First-principles data

Task: estimate the PBE0-D3(BJ)/SMD//B3LYP-D4 result for B–O bond cleavage in B(OH)<sub>2</sub>-OSi(OH)<sub>3</sub> (a borosilicate glass cluster model) by HCl in aqueous solution (3 further explicit waters, etchant at 1 mol/L, its parts already together, an alternative to the lowest path found, direct path with no adduct) (remark: this method missed its lab check).
Answer: ΔG‡(25 °C, largest rise from reactants or any earlier minimum) 98.5 kJ/mol

Q: What does ωB97M-V/SMD//B3LYP-D4 give for Ge–O bond cleavage in GeF<sub>3</sub>-OGe(OH)<sub>3</sub> (a cluster model of GeO<sub>2</sub>) by HF in aqueous solution (3 further explicit waters, etchant at 1 mol/L, associative path) (remark: this method missed its lab check)?
A: The ΔG‡(25 °C, largest rise from reactants or any earlier minimum) is 32.7 kJ/mol and the log10 of the reaction rate per bond in 1/s from the Eyring equation at 25 °C with 1 M etchant is 7.1.

Task: estimate the LC-ωPBE-D3(BJ)/SMD//B3LYP-D4 result for the aqueous cleavage of the Si-O bond of Si(OSiH3)2(SiH3)-OSiH3 (a cluster model of silicon's native oxide) by HF2⁻ (3 further explicit waters, etchant at 1 mol/L, associative path) (remark: this method missed its lab check).
Answer: ΔG‡(25 °C, largest rise from reactants or any earlier minimum) 59.1 kJ/mol and log10 of the reaction rate per bond in 1/s from the Eyring equation at 25 °C with 1 M etchant 2.4

Q: What does ωB97M-V/SMD//B3LYP-D4 give for the breaking of the V-O bond in a cluster model of V<sub>2</sub>O<sub>5</sub>, VO(OH)<sub>2</sub>-OVO(OH)<sub>2</sub>, on reaction with HF<sub>2</sub>⁻ in the aqueous phase (3 further explicit waters, etchant at 1 mol/L, an alternative to the lowest path found, a path on which the metal first binds the new group) (remark: this method missed its lab check; the metal has fewer neighbors than in many solids, so may react far more easily than its film; the metal may hold too few waters; ωB97M-V's barriers on metals are below measured ones; forms with a further bridge, which can be much lower, were left out)?
A: The ΔG‡(25 °C, largest rise from reactants or any earlier minimum) is 42.6 kJ/mol.

Task: estimate the PBE0-D3(BJ)/SMD//B3LYP-D4 result for the aqueous cleavage of the Si-Si bond of SiF-Si under the dimer of a nine-atom cage cut from Si(100) and capped with H (a cluster model of silicon) by HF (3 further explicit waters, etchant at 1 mol/L, associative path) (remark: this method missed its lab check).
Answer: ΔG‡(25 °C, largest rise from reactants or any earlier minimum) 89.7 kJ/mol and log10 of the reaction rate per bond in 1/s from the Eyring equation at 25 °C with 1 M etchant -2.9

Task: estimate the PBE0-D3(BJ)/SMD//B3LYP-D4 result for the aqueous cleavage of the In-O bond of In(OH)2(H2O)-OSn(OH)3 (a cluster model of an oxide of In, Ga, Zn or Sn, such as IGZO or ITO) by water (3 further explicit waters, in pure water, hydrolysis) (remark: this method missed its lab check; the metal has fewer neighbors than in many solids, so may react far more easily than its film; the metal may hold too few waters; ωB97M-V's barriers on metals are below measured ones; forms with a further bridge, which can be much lower, were left out).
Answer: ΔG‡(25 °C, largest rise from reactants or any earlier minimum) 29.6 kJ/mol and log10(k<sub>Eyring</sub>/s⁻¹) per bond at 25 °C in pure water 7.6

Q: What does ωB97M-V/C-PCM//B3LYP-D4 give for the aqueous cleavage of the Si-Si bond of SiH(SiH3)2-SiH3 (a cluster model of silicon) by acid hydrolysis with H3O⁺ (3 further explicit waters, etchant at 1 mol/L, direct path with no adduct) (remark: this method missed its lab check; probably too high, as the hydronium must stay beside the bond)?
A: The ΔG‡(25 °C, largest rise from reactants or any earlier minimum) is 200.2 kJ/mol and the log10 of the reaction rate per bond in 1/s from the Eyring equation at 25 °C with 1 M etchant is -22.3.

Q: What does LC-ωPBE-D3(BJ)/SMD//B3LYP-D4 give for the aqueous cleavage of the Si-Si bond of Si(OH)3-SiH3 (a cluster model of silicon) by F⁻ (6 further explicit waters, etchant at 1 mol/L, associative path) (remark: this method missed its lab check)?
A: The ΔG‡(25 °C, largest rise from reactants or any earlier minimum) is 60.9 kJ/mol and the log10 of the reaction rate per bond in 1/s from the Eyring equation at 25 °C with 1 M etchant is 2.1.

Task: estimate the r2SCAN-D4/SMD//B3LYP-D4 result for water-induced Si–O bond scission of Si(OH)<sub>3</sub>-OH in aqueous medium (3 further explicit waters, in pure water, associative path) (remark: this method missed its lab check).
Answer: ΔG‡(25 °C, largest rise from reactants or any earlier minimum) 80.0 kJ/mol and log10(k<sub>Eyring</sub>/s⁻¹) per bond at 25 °C in pure water -1.2

Q: What does r2SCAN-D4/SMD//B3LYP-D4 give for the aqueous cleavage of the Si-O bond of Si(OH)3-OH by H3PO4 with H3O⁺ (3 further explicit waters, etchant at 1 mol/L, its parts already together, associative path) (remark: this method missed its lab check)?
A: The ΔG‡(25 °C, largest rise from reactants or any earlier minimum) is 44.2 kJ/mol and the per-bond log10 TST rate (rate in s⁻¹) for 1 M preassociated etchant at T = 25 °C is 5.0.

Q: What does DLPNO-CCSD(T)/CBS//B3LYP-D4 plus ωB97M-V/SMD solvation give for the cleavage of the Si–N bond of the silicon nitride cluster model Si(NH<sub>2</sub>)<sub>3</sub>-N(SiH<sub>3</sub>)<sub>2</sub> by HF in aqueous solution (3 further explicit waters, etchant at 1 mol/L, an alternative to the lowest path found, associative path) (remark: this method missed its lab check; ωB97M-V's Si-N barriers are far below those from measured etch rates)?
A: The ΔG‡(25 °C, largest rise from reactants or any earlier minimum) is 77.7 kJ/mol.

Q: What does ωB97M-V/SMD//B3LYP-D4 give for the breaking of the Si-O bond in a cluster model of SiO<sub>2</sub>, Si(OH)<sub>3</sub>-OSiH<sub>3</sub>, on reaction with HF<sub>2</sub>⁻ in the aqueous phase (4 further explicit waters, etchant at 1 mol/L, associative path) (remark: this method missed its lab check)?
A: The ΔG‡(25 °C, largest rise from reactants or any earlier minimum) is 51.3 kJ/mol, the log10 of the reaction rate per bond in 1/s from the Eyring equation at 25 °C with 1 M etchant is 3.8 and the log10 of the bimolecular Eyring rate constant per bond (L mol⁻¹ s⁻¹, 25 °C, dilute limit) is 3.8.

Task: estimate the r2SCAN-D4/SMD//B3LYP-D4 result for Ge–O bond cleavage in Ge(OH)<sub>3</sub>-OGe(OH)<sub>3</sub> (GeO<sub>2</sub> cluster model) by HF<sub>2</sub>⁻ and NH<sub>4</sub>⁺ in aqueous solution (3 further explicit waters, etchant at 1 mol/L, its parts already together, associative path) (remark: this method missed its lab check).
Answer: ΔG‡(25 °C, largest rise from reactants or any earlier minimum) 18.0 kJ/mol and per-bond log10 TST rate (rate in s⁻¹) for 1 M preassociated etchant at T = 25 °C 9.6

Q: What does r2SCAN-D4/SMD//B3LYP-D4 give for Ge–Si bond cleavage in Ge(SiH<sub>3</sub>)(OH)<sub>2</sub>-SiH<sub>3</sub> (a cluster model of SiGe) by NH<sub>3</sub> in aqueous solution (3 further explicit waters, etchant at 1 mol/L, an alternative to the lowest path found, associative path) (remark: this method missed its lab check; ωB97M-V's barriers for Ge and SiGe are far above those from measured etch rates)?
A: The ΔG‡(25 °C, largest rise from reactants or any earlier minimum) is 138.9 kJ/mol.

Q: What does ωB97M-V/C-PCM//B3LYP-D4 give for the aqueous-phase reaction of two molecules of HF with the low-k SiCOH model cluster Si(OSiH<sub>3</sub>)<sub>3</sub>–CH<sub>3</sub> that breaks the Si–C bond (3 further explicit waters, etchant at 1 mol/L, its parts already together, associative path) (remark: this method missed its lab check)?
A: The ΔG‡(25 °C, largest rise from reactants or any earlier minimum) is 190.5 kJ/mol and the per-bond log10 TST rate (rate in s⁻¹) for 1 M preassociated etchant at T = 25 °C is -20.6.

Task: estimate the ωB97M-V/C-PCM//B3LYP-D4 result for aqueous In-O scission with H<sub>2</sub>O<sub>2</sub> as the etching species (no O-O cleavage, In(OH)F(H<sub>2</sub>O)-OIn(OH)<sub>2</sub>(H<sub>2</sub>O) cluster for In<sub>2</sub>O<sub>3</sub>) (3 further explicit waters, etchant at 1 mol/L, an alternative to the lowest path found, a path on which the metal first binds the new group) (remark: this method missed its lab check; the metal has fewer neighbors than in many solids, so may react far more easily than its film; the metal may hold too few waters; ωB97M-V's barriers on metals are below measured ones; forms with a further bridge, which can be much lower, were left out).
Answer: ΔG‡(25 °C, largest rise from reactants or any earlier minimum) 58.8 kJ/mol

Task: estimate the ωB97M-V/C-PCM//B3LYP-D4 result for the aqueous cleavage of the In-O bond of In(OH)2(H2O)-OSi(OH)3 (a cluster model of a silicate of In) by water (3 further explicit waters, in pure water, hydrolysis) (remark: this method missed its lab check; the metal has fewer neighbors than in many solids, so may react far more easily than its film; the metal may hold too few waters; ωB97M-V's barriers on metals are below measured ones; forms with a further bridge, which can be much lower, were left out).
Answer: ΔG‡(25 °C, largest rise from reactants or any earlier minimum) 30.3 kJ/mol and log10(k<sub>Eyring</sub>/s⁻¹) per bond at 25 °C in pure water 7.5

Task: estimate the ωB97M-V/C-PCM//B3LYP-D4 result for the aqueous cleavage of the Si-H bond of Si(SiH3)3-H (a cluster model of silicon) by water (helped by F⁻) (3 further explicit waters, etchant at 1 mol/L, an alternative to the lowest path found, associative path) (remark: this method missed its lab check).
Answer: ΔG‡(25 °C, largest rise from reactants or any earlier minimum) 154.6 kJ/mol

Q: What does PBE0-D3(BJ)/SMD//B3LYP-D4 give for the aqueous cleavage of the Ge-N bond of Ge(OH)3-NHGeH3 (a cluster model of germanium oxynitride) by H3PO4 (3 further explicit waters, etchant at 1 mol/L, associative path) (remark: this method missed its lab check)?
A: The ΔG‡(25 °C, largest rise from reactants or any earlier minimum) is 40.9 kJ/mol and the log10 of the reaction rate per bond in 1/s from the Eyring equation at 25 °C with 1 M etchant is 5.6.

Task: estimate the ωB97M-V/C-PCM//B3LYP-D4 result for Zr–N bond breaking by OH⁻(aq) in the Zr(OH)<sub>3</sub>-NHZr(OH)<sub>3</sub> cluster model of an oxidized Zr nitride surface (3 further explicit waters, etchant at 1 mol/L, hydrolysis) (remark: this method missed its lab check; rough, as its top isn't a saddle; the metal has fewer neighbors than in many solids, so may react far more easily than its film; the metal may hold too few waters; ωB97M-V's barriers on metals are below measured ones; forms with a further bridge, which can be much lower, were left out).
Answer: ΔG‡(25 °C, largest rise from reactants or any earlier minimum) 45.8 kJ/mol and log10 of the reaction rate per bond in 1/s from the Eyring equation at 25 °C with 1 M etchant 4.8

Q: What does ωB97M-V/SMD//B3LYP-D4 give for the Si–O bond-breaking reaction of the SiO<sub>2</sub> model cluster Si(OSiH<sub>3</sub>)<sub>3</sub>-OH with HO<sub>2</sub>⁻ (O–O bond retained) in water (3 further explicit waters, etchant at 1 mol/L, associative path) (remark: this method missed its lab check)?
A: The ΔG‡(25 °C, largest rise from reactants or any earlier minimum) is 74.6 kJ/mol, the log10 of the reaction rate per bond in 1/s from the Eyring equation at 25 °C with 1 M etchant is -0.3 and the log10 of the bimolecular Eyring rate constant per bond (L mol⁻¹ s⁻¹, 25 °C, dilute limit) is 2.8.

Task: estimate the PBE0-D3(BJ)/SMD//B3LYP-D4 result for the aqueous cleavage of the Si-N bond of SiF-NH at a corner of the cage Si4(NH)6, whose other corners bear H (a cluster model of silicon nitride) by water (3 further explicit waters, in pure water, an alternative to the lowest path found, associative path) (remark: this method missed its lab check; ωB97M-V's Si-N barriers are far below those from measured etch rates).
Answer: ΔG‡(25 °C, largest rise from reactants or any earlier minimum) 74.6 kJ/mol

Q: What does ωB97M-V/SMD//B3LYP-D4 give for Si(SiH<sub>3</sub>)F<sub>2</sub>-SiH<sub>3</sub> + H2O (F⁻-assisted aqueous Si–Si cleavage, Si cluster model) (3 further explicit waters, etchant at 1 mol/L, an alternative to the lowest path found, associative path) (remark: this method missed its lab check)?
A: The ΔG‡(25 °C, largest rise from reactants or any earlier minimum) is 70.6 kJ/mol.

Q: What does LC-ωPBE-D3(BJ)/SMD//B3LYP-D4 give for the aqueous cleavage of the Sn-O bond of Sn(CH3)(OH)2-OSn(OH)2CH3 (a cluster model of a tin-oxo resist) by F⁻ (3 further explicit waters, etchant at 1 mol/L, a path on which the metal first binds the new group) (remark: this method missed its lab check; the metal has fewer neighbors than in many solids, so may react far more easily than its film; the metal may hold too few waters; ωB97M-V's barriers on metals are below measured ones; forms with a further bridge, which can be much lower, were left out)?
A: The ΔG‡(25 °C, largest rise from reactants or any earlier minimum) is 36.3 kJ/mol and the log10 of the reaction rate per bond in 1/s from the Eyring equation at 25 °C with 1 M etchant is 6.4.